H interstitial in an amorphous In-Zn mixed oxide (In:Zn = 5:1 by moles of metal), in charge state -1, bonded as H–O(In)3 with O–In distances 2.26, 2.38, 2.46 Å, next O 2.03 Å from H / r2SCAN (remark: a learned potential made the glass; this method's wavenumbers just missed their lab check) / harmonic O-H stretching frequency: 3615 cm-1 / O–H bond distance: 0.970 Å / net atomic charge of H from Bader analysis: 0.57 e
4H-SiC(0001), with one H on each top Si atom, band of the antisymmetric deformation of CH3 bonded to Si (6 modes per cell) at the reacting site after the step Si-H* + SiMe3(NMe2) → Si-SiMe3* + HNMe2, 1.0 nm² cell / r²SCAN+rVV10 (remark: the product may have lower forms) / intensity-weighted average harmonic wavenumber: 1446 cm-1 / ω_harm (D in place of H): 1044 cm-1
hydrogen-terminated silicon (100)-(2×1) with one hydrogen atom at each end of every dimer, band of the bend of CH bonded to two C and Hf (the 6th highest in wavenumber of 6 such; 3 modes per cell) at the reacting site after the step Si-H* + HfCp(NMe2)3 → Si-Hf(C5H5)(NMe2)2* + HNMe2, supercell cross-section 1.2 nm² / r²SCAN+rVV10 (remark: the product may have lower forms) / harmonic frequency ω of the band's lowest-frequency mode: 799 cm-1 / maximum harmonic wavenumber among the band's modes: 818 cm-1
gaseous W(CO)2(PH3)⁺, doublet, cation of: dicarbonyl(phosphine)tungsten / ωB97X-D3(BJ) (remark: a ground state's spin is unsure) / central atom–ligand distance d(W–C): 1.944 Å / R_W–P: 2.383 Å / θ_C-W-C: 80 ° / smallest carbon–tungsten–phosphorus angle: 87 ° / widest C–W–P angle: 91 °
amorphous ternary oxide containing gallium and zinc in a mole ratio of 2 to 1, O atom (bonded to 3 Ga at 1.84 to 1.92 Å), quenched sample no. 1, free of defects / r²SCAN with semicore states (remark: such values missed their lab check; a learned potential made the glass) / oxygen-17 quadrupolar coupling C_Q: 5.98 MHz
Zr3Al (Pm-3m), 0.2 atomic percent excess zirconium / r²SCAN + dilute-defect thermodynamics (remark: this method missed its lab check on diffusion in compounds) / E_a,eff(V_Al, 300 °C), formation plus migration: 4.00 eV / E_a,eff(V_Zr, 300 °C), formation plus migration: 3.42 eV / effective activation energy for diffusion via the Al antisite-vacancy pair at 300 °C (formation + migration): 5.00 eV / Q_eff (300 °C, Al interstitial, formation + migration): 4.62 eV / Q_eff (300 °C, Zr interstitial, formation + migration): 4.71 eV
bare Ru(0001), surface Ru atom (bonded to 9 Ru, and to Ti of the adsorbate; level with the adsorbate-free surface's top heavy atom; one of 2 alike) beside the adsorbed product of the step TiCl3* → TiCl2* + Cl* (earlier: TiCl4 dissociates at its bond to Cl), coverage 0.99 per nm² / PBEsol ΔSCF on r²SCAN+rVV10 geometries (remark: its lab check passed, but had no case like this; the product may have lower forms) / Ru 3d5/2 core-electron binding energy (CEBE) from E_F on a scale anchored to one measured line: 279.62 eV / ruthenium 3d5/2 core-electron binding energy shift (ΔCEBE) from the same level in the substrate: -0.37 eV
OH-terminated amorphous InGaZnO4 (6.9 OH nm⁻²), Cl atom (in AlClHO; bonded to Al) of the adsorbed product of the step O-AlCl2* + H2O → O-AlCl(OH)* + HCl (earlier: AlCl3 monomer binds at O-H and loses Cl as HCl), areal coverage of 0.86 per square nanometer / PBEsol ΔSCF on r²SCAN+rVV10 geometries (remark: its lab check passed, but had no case like this; one small patch, and a learned potential made the glass; the surface is metastable, as it has a lower form; the product may have lower forms) / binding energy E_b of the chlorine 2p3/2 level with respect to the vacuum level of the surface without adsorbates (calibrated to one measured line): 203.55 eV
gaseous Ni(NH2NH)(acac), acac: acetylacetonate / ωB97X-V / magnitude of the dipole moment: 2.49 D
antipolar orthorhombic (Pbca) HfO2 with Gd on 6.25% of the cation sites and Ta on 6.25% of the cation sites, stress-free, one quasi-random Hf28Gd2Ta2O64 cell / HSE06 on r²SCAN+rVV10 geometries (remark: not checked against measurements) / total energy difference with respect to the polar Pca2_1 polymorph: -12.8 meV per formula unit
dissociation of SOF3 into SF3 and O in the gas phase / CCSD(T)//ωB97X-D3(BJ) (remark: not checked against measurements) / bond dissociation energy D_0: 3.99 eV
the gas-phase reaction GaCl2(NHiPr) → GaCl2(NH2) + propene / transition-state theory on PBE0-D3(BJ) (remark: not checked against measurements) / common logarithm of the unimolecular rate coefficient in the high-pressure limit (s⁻¹), 200 °C: -19.0 / common logarithm of the unimolecular rate coefficient in the high-pressure limit (s⁻¹), 300 °C: -13.3 / common logarithm of the unimolecular rate coefficient in the high-pressure limit (s⁻¹), 400 °C: -9.3
bare a-HfO2, reaction Hf* + 2 Ga(CH3)3(g) → [2 Ga in Hf's place, with 2 CH3 adsorbed]* + Hf(CH3)4(g) at a top Hf atom (originally bonded to 5 O), 1.19 nm^2 surface supercell / ωB97M-V//r²SCAN+rVV10 (remark: not checked against measurements; one patch of a glass that a learned potential made; the new atom lies far from the old one's site) / reaction energy of the conversion: 1.86 eV
amorphous silicon oxyfluoride (SiOF) whose F atomic fraction is 7% (represented by Si36F8O68), reaction Si-O + HCl → Si-Cl + H-O of one molecule with one Si-O bond, for one representative 1.62 Å Si–O bond, attacked Si coordinated by 4 O, leaving O by 2 Si, Si–O–Si angle 142° / r²SCAN+rVV10 (remark: this method missed its lab check on reaction energies; the glass is a bond-switching model) / Gibbs free energy of reaction at 25 °C with each gas at 1 bar: 1.52 eV / Gibbs free energy of reaction at 400 °C with each gas at 1 bar: 2.05 eV / Gibbs free energy of reaction at 900 °C with each gas at 1 bar: 2.73 eV
wurtzite GaN with Sb on 25% of the cation sites, stress-free, one quasi-random Ga36Sb12N48 cell / r2SCAN (remark: not checked against measurements) / a-axis length: 3.322 Å / c-axis lattice constant: 5.307 Å
the reaction N2H4* + Cl* → NH2NH* + HCl* on Cu(111) / optB88-vdW//rev-vdW-DF2 (remark: the same calculation in rev-vdW-DF2 missed its lab check; a lower minimum lies just before the saddle; the top lies below the separated reactants or products) / reaction barrier referenced to the separately adsorbed reactants: 1.15 eV
α-GeSe (Pnma), interstitial Zn atom / r²SCAN+rVV10 with HSE06 band edges (remark: a further charge may be stable; a lower state may be missing) / highest stable defect charge state: 2 e / lowest charge state that is stable: 0.00 e
amorphous ternary oxide containing gallium and zinc in a mole ratio of 1 to 2, Ga atom (neighbours O at 1.79, 1.83 and 1.85 Å; nearest metal Ga at 2.88 Å; 1.65 Å from the defect) at an O vacancy (charge +1; the missing O was bonded to 3 Ga; nearest metals Ga at 1.6 Å, Ga at 1.9 Å, Ga at 2.4 Å, Zn at 3.5 Å and Zn at 3.7 Å) / r2SCAN (remark: not checked against measurements; a learned potential made the glass; this method's Ga and In couplings were 30 to 70% too small in two measured radicals; the isotropic part lacks core polarization; this form is never the stable one in HSE06) / ⁶⁹Ga Fermi-contact hyperfine constant: 887 MHz / ⁶⁹Ga hyperfine tensor eigenvalue closest to zero: 832 MHz / ⁶⁹Ga HFC tensor principal value of intermediate magnitude: 836 MHz / largest-magnitude principal value of the ⁶⁹Ga hyperfine tensor: 994 MHz
InGaZnO4 (R3m) with Si on 11.1% of the Ga sites (1.4×10²¹ cm⁻³), crystal with Ga and Zn in separate layers, periodic array of neutral dopants, at the undoped r2SCAN lattice, no spin-orbit coupling / LAK on r²SCAN geometries (remark: not checked against measurements) / electron Fermi energy (E_F − E_c) with the donors replaced by host atoms and their electrons compensated by jellium: 1.312 eV
the reaction cyclo[CH(SiH2)CHCHCHCH]* → cyclo[CH(SiH)CHCHCHCH]* + H* on Sc/Si-terminated ScSi(010) (axes c < a < b) / RPBE//rev-vdW-DF2 (remark: not checked against measurements; the program warned about an electronic state) / ΔE_r (each adsorbed species calculated separately): 0.09 eV
amorphous Si36N22C28H54 (SiCN:H, [H] = 39 at.%), reaction Si-H + HF → Si-F + H2 of one molecule with one Si-H bond, for one reaction site picked to give a low-energy transition state, where H bonded to 1 Si is displaced from Si bonded to 1 H, 2 N and 1 C, breaking a 1.5 Å bond / rev-vdW-DF2 on r²SCAN+rVV10 geometries (remark: not checked against measurements; the glass is a bond-switching model) / pre-reactive complex energy relative to the separated reactants (free molecule and empty glass): -0.32 eV
wurtzite AlN alloyed with Sc at 25% of cation sites, where Sc-containing and Sc-free basal cation planes alternate, mechanically free, Al36Sc12N48 cell, homogeneous polarity inversion along the layered hexagonal pathway / HSE06 on r²SCAN+rVV10 geometries / calculated band-gap energy (at the transition state): 3.67 eV
NiAl (Pm-3m), Pt-for-Al substitution / RPBE on r²SCAN geometries (remark: not checked against measurements) / solution energy of Pt relative to bulk Pt and bulk Al: 0.64 eV
β-Si3N4(0001) surface with 6.0 NH2 and 6.0 NH groups per nm², C atom (in C4H12NSi; bonded to 3 H and Si; one of 2 alike) of the adsorbed product of the step N-H* + SiMe2(NMe2)2 → N-SiMe2(NMe2)* + HNMe2, areal coverage of 0.67 per square nanometer / PBEsol ΔSCF on r²SCAN+rVV10 geometries (remark: its lab check passed, but had no case like this; the product may have lower forms) / binding energy E_b of the carbon 1s level with respect to the vacuum level of the surface without adsorbates (calibrated to one measured line): 288.32 eV